Calculated properties

Q: What does DFT-PBEsol give for SrLi2Pt (Cmcm) (remark: without LO-TO splitting)?
A: The highest-frequency Γ mode without LO–TO splitting is 381 cm^-1.